First-principles data

Task: estimate the r2SCAN+rVV10 result for the band of the bend of CH bonded to two C and Ru (mixed with the skeletal bend at CH bonded to two C and Cu; bend of CH bonded to two C and Cu; the 6th highest in wavenumber of 6 such; 6 modes per cell) at the reacting site after the step RuCp2 → Ru(C5H5)* + C5H5* on Cu(111) (clean) (cell area 0.9 nm²) (remark: not checked against measurements; the product may have lower forms).
Answer: IR band intensity per simulation cell (electric field along the surface normal) 17 km/mol

Task: estimate the r2SCAN+rVV10 result for the band of the rock of SiH3 bonded to Si (mixed with the rock of SiH2 bonded to two Si; 2 modes per cell) at the reacting site before the step Si2H5* → SiH* + SiH4(g) (at two bonded surface atoms (Si-Si2H5 and Si-H)) on otherwise hydrogen-covered silicon (110) face (cell area 1.3 nm²) (remark: not checked against measurements).
Answer: IR band intensity per simulation cell (electric field along the surface normal) 15 km/mol

Task: estimate the rev-vdW-DF2 result for the band of the O-H stretch of OH bonded to Hf (one mode per cell) at the reacting site after the step O-Hf(OMe)3* + H2O → O-Hf(OH)(OMe)2* + MeOH (earlier: Hf(OMe)4 monomer binds at O-H and loses OMe as MeOH) on OH-terminated α-cristobalite SiO2(101) with 4.9 single Si-OH groups per nm² (cell area 1.6 nm²) (remark: not checked against measurements; the product may have lower forms).
Answer: IR band intensity per simulation cell (electric field along the surface normal) 14 km/mol

Q: What does GGA-PBEsol give for the band of the bend of OH bonded to Ga and In (one mode per cell) at the reacting site before the step O-H* + O-Si(SiCl3)Cl2* → (O)2Si(SiCl3)Cl* + HCl (earlier: Si2Cl6 binds at O-H and loses Cl as HCl; SiCl3 = trichlorosilyl) on a-InGaZnO4 terminated by OH at an areal density of 6.9 nm⁻² (cell area 1.2 nm²) (remark: not checked against measurements; one small patch, and a learned potential made the glass; rough, from few k-points)?
A: The I_IR per cell (in-plane, x + y) is 240 km/mol.

Task: estimate the GGA-PBEsol result for the band of the scissor of NH2 bonded to Si (the higher in wavenumber of 2 such; one mode per cell) at the reacting site after the step Ru(chd)(CO)3 → Ru(chd)(CO)2* + CO (chd = 1,3-cyclohexadiene) on β-Si3N4(0001) covered with NH2 (6.0 nm⁻²) and NH (6.0 nm⁻²) (cell area 1.5 nm²) (remark: not checked against measurements; the product may have lower forms).
Answer: IR band intensity per simulation cell (electric field along the surface normal) 18 km/mol

Task: estimate the rev-vdW-DF2 result for the band of the bend of OH bonded to two Hf (the 3rd highest in wavenumber of 5 such; one mode per cell) at the reacting site before the step O-HfCl3* + H2O → O-HfCl2(OH)* + HCl (earlier: HfCl4 binds at O-H and loses Cl as HCl) on a-HfO2 terminated by OH at an areal density of 6.7 nm⁻² (cell area 1.2 nm²) (remark: not checked against measurements; one small patch, and a learned potential made the glass).
Answer: IR band intensity per simulation cell (electric field along the surface normal) 46 km/mol

Task: estimate the r2SCAN+rVV10 result for the band of the rock of CH3 bonded to Al (mixed with the Al-C stretch of CH3 bonded to Al; the higher in wavenumber of 2 such; one mode per cell) at the reacting site after the step AlMe2(OiPr) → AlMe(OiPr)* + Me* on Mo(110) (clean) (cell area 1.1 nm²) (remark: not checked against measurements; the product may have lower forms).
Answer: IR band intensity per simulation cell (electric field along the surface normal) 24 km/mol

Task: estimate the rev-vdW-DF2 result for the band of the symmetric stretch of H bonded to B and Ru (the higher in wavenumber of 2 such; one mode per cell) at the reacting site after the step BH3 → BH2* + H* on bare Ru(0001) (1.0 nm² cell) (remark: not checked against measurements; the product may have lower forms).
Answer: IR band intensity per simulation cell (electric field along the surface normal) 0.0 km/mol

Q: What does GGA-PBEsol give for the band of the bend of OH bonded to two Al (mixed with the bend of CH bonded to two C; the 4th highest in wavenumber of 4 such; one mode per cell) at the reacting site after the step O-H* + Hf(MeCp)2Me(OMe) → O-Hf(MeCp)2(OMe)* + CH4 on hydroxylated α-Al2O3(0001), with 15.3 bridging OH per nm² (1.4 nm² cell) (remark: not checked against measurements; the product may have lower forms; less sure, as it couples to atoms that were held)?
A: The IR band intensity per simulation cell (electric field along the surface normal) is 0.7 km/mol.

Q: What does r2SCAN+rVV10 give for the band of the bend of NH bonded to three Al (the higher in wavenumber of 2 such; one mode per cell) at the reacting site after the step N-H* + MoO2Cl2 → N-MoO2Cl* + HCl on AlN(10-10), with one NH2 on each top Al and one H on each top N (0.9 nm² cell) (remark: not checked against measurements; the product may have lower forms)?
A: The IR band intensity per simulation cell (electric field along the surface normal) is 1.3 km/mol.